r2SCAN meta-GGA gives K6Pt3Ge2C16N18 [C2/m] (middle pair) a calculated widest gap near the Fermi level of 2.677 eV and a calculated gap between filled and empty levels of 2.677 eV.

HISS gives the (110) surface of La2AgCu [P4/mmm] (10.5 Å film) a work function of 2.9 eV.

HSE06+D3 gives a free-standing 2D crystal of CdAt<sub>2</sub> [P-3m1, No. 164] (1 layer) a mean distance to the nearest neighbour of 3.090 Å, a height between the outermost atoms of 3.569 Å and a lattice constant a of 4.368 Å.

r²SCAN+rVV10 gives a neutral vacancy on the Se sublattice in W<sub>3</sub>MoS<sub>6</sub>Se<sub>2</sub> [P-6m2, No. 187] (36-atom cell) a mean outward shift of the defect site's first shell of neighbours of -0.070 Å and a largest shift of a host atom of 0.076 Å.

DFT (PBEsol) gives Zn replacing Al (site 1 of 2) in In<sub>3</sub>AlAs<sub>4</sub> [Pm, No. 6] (1 in 4) (remark: doubtful) a substitution energy of 0.9 eV.

DFT (PBEsol) predicts that the (10-10) surface of Mn<sub>3</sub>Cu<sub>4</sub>Ge<sub>2</sub> [P-62m, No. 189] (12.0 Å film) has a net moment of 1.1 μB/atom.

BLYP predicts that Zr replacing vanadium (site 2 of 2) in SrTa<sub>2</sub>V<sub>2</sub>O<sub>11</sub> [Cm, No. 8] (1 in 4) has a net spin moment of the cell of 1 μB and a largest spin moment on one atom of 0.727 μB.

r2SCAN meta-GGA predicts that the (001) surface of ScZr<sub>2</sub>Bi [Cmcm, No. 63] (8.5 Å film) has a work function of 3.7 eV.